dissociative electron capture by gaseous Zr(O)H₂ to give ZrH₂⁻ and atomic oxygen; B2GP-PLYP-D3(BJ)//ωB97X-D3(BJ) (remark: not checked against measurements; spin-contaminated); thermochemical threshold energy at 0 K 7.47 eV
free-standing (011) slab of polar orthorhombic (Pca21) Hf₀.₅Zr₀.₅O₂ with 4 cation layers, polar axis c, Hf and Zr in alternate planes, with 1 × (OH⁻ added on the positive face and H⁺ added on the negative face) per 37 Å² cell; r2SCAN+rVV10 (remark: not checked against measurements); mean cation Bader charge in cation layer 1 (counted from the polarization's positive face) 2.62 e; mean cation Bader charge in cation layer 2 (counted from the polarization's positive face) 2.64 e; mean cation Bader charge in cation layer 3 (counted from the polarization's positive face) 2.67 e; mean cation Bader charge in cation layer 4 (counted from the polarization's positive face) 2.60 e
(111) face of germanium capped with hydrogen atoms, reaction Si2H6(g) + H* → Si2H5* + H2(g) (exchange with a surface group; the molecule's Si atom gives one of its own H atoms to the leaving group, and takes the surface's) at a surface Ge atom, 1.25 nm² cell; ωB97M-V//r2SCAN+rVV10 (remark: not checked against measurements); adsorption energy before reaction (negative if bound) -0.27 eV; reaction energy (from the separated reactants to the separated products) -0.41 eV; reaction energy (from the separated reactants to the adsorbed products, before desorption) -0.46 eV; desorption energy of the gaseous product 0.05 eV
ZB gallium monoarsenide, interstitial Zn atom (Znᵢ), charge +2, no free-carrier scattering, 1e20 defects/cm³, 300 K, relaxation-time approximation; HSE06 (partly with r2SCAN force constants) + T-matrix and Boltzmann transport (remark: the same calculation in r2SCAN missed its lab check on dopants that give free carriers; the defect's scattering is probably a little low); phonon frequency (below which 50% of the heat is carried) 1.3 THz; phonon mean free path (below which 50% of the heat is carried) 280 nm
Au–Hg pair (neutral atoms, isolated), lowest electronic state found, head-on collision, by centre-of-mass energy; scalar-relativistic Hartree-Fock (remark: not checked against measurements); distance of closest approach (at 1 eV) 2.311 Å; distance of closest approach (at 3 eV) 2.114 Å; distance of closest approach (at 10 eV) 1.864 Å; distance of closest approach (at 30 eV) 1.613 Å; distance of closest approach (at 100 eV) 1.320 Å; distance of closest approach (at 300 eV) 1.056 Å
polar tetragonal (P4mm) PbTiO₃(001) slab between the (001) faces of two short-circuited platinum electrodes, 17 cation planes thick, ending in TiO2, fcc Pt strained to fit the film, abrupt single-domain model, with Zr in place of all the outermost cations at its top interface, polarized away from the top interface, planes counted from the interface that the polarization points away from; r2SCAN+rVV10 (remark: not checked against measurements); density of states at the Fermi level in cation plane 13 0.00072 per eV per cation; density of states at the Fermi level in cation plane 14 0.00070 per eV per cation; density of states at the Fermi level in cation plane 15 0.022 per eV per cation; density of states at the Fermi level in cation plane 16 0.042 per eV per cation; density of states at the Fermi level in cation plane 17 0.29 per eV per cation
V_O–NH complex near the a-SiO₂/a-InGaZnO₄ interface (model 2), 3.2 Å into the amorphous InGaZnO4 from interface 1; HISS (remark: one site in one model; shallow levels aren't counted; the passivant doesn't stay bonded at the defect; includes a wider rearrangement of the stack); stable charge with the Fermi level at the VBM of amorphous InGaZnO4 2 e; stable charge with the Fermi level at the CBM of amorphous InGaZnO4 0.00 e
gas-phase reaction RuBr3 + SiH4 → RuHBr2 + SiH3Br; ωB97M-V//PBE0-D3(BJ) (remark: not checked against measurements; oxidative addition wasn't searched); activation enthalpy at 298 K (one step, from separated reactants) 3.6 kJ/mol; Gibbs energy of activation at 298 K and 1 bar (one step, from separated reactants) 47 kJ/mol; Gibbs energy of activation at 500 K and 1 bar (one step, from separated reactants) 77 kJ/mol; Gibbs energy of activation at 700 K and 1 bar (one step, from separated reactants) 106 kJ/mol
the (210) twin boundary in C54 TiSi2, with a the shortest axis and c the longest; RPBE (remark: not checked against measurements); work of separation 2.21 J/m²
reaction Ru(dmbd)(CO)2* → Ru(CO)2* + dmbd* on Al-terminated RuAl(100), dmbd: 2,3-dimethylbutadiene; harmonic transition-state theory on r2SCAN+rVV10//rev-vdW-DF2 (remark: the same calculation in rev-vdW-DF2 missed its lab check on barriers; the saddle is mainly another motion than the bond's breaking); log10 of the forward rate constant in s⁻¹ (200 °C) 2.9; log10 of the forward rate constant in s⁻¹ (300 °C) 4.5; log10 of the forward rate constant in s⁻¹ (400 °C) 5.7; log10 of the backward rate constant in s⁻¹ (300 °C, per site at unit coverages) 0.1
amorphous In-Zn oxide (In:Zn = 2:1), O atom (bonded to 4 In; 3.25 Å from the defect) at interstitial H (charge -1; as a hydroxyl; nearest metals Zn at 2.3 Å, Zn at 2.5 Å, In at 2.7 Å, In at 2.9 Å and In at 2.9 Å); r2SCAN (remark: such values missed their lab check; a learned potential made the glass; it may ionize in a larger cell; metals trap two of the electrons, and in HSE06 such forms are almost never as stable as charge +1; includes a lasting rearrangement of the glass; the sign means little, as η is near 1); quadrupole coupling C_Q of ¹⁷O 1.23 MHz; field-gradient asymmetry η 0.90
intermediate of the gas-phase ligand exchange Co(acac)2 + BH3 → CoH(acac) + BH2OC(CH3)(CHC(CH3)(O)), quartet, with both the old and the new bonds; acac: acetylacetonate; r2SCAN-D4//ωB97X-D3(BJ) (remark: not checked against measurements); enthalpy at 298 K relative to the separated reactants -85.6 kJ/mol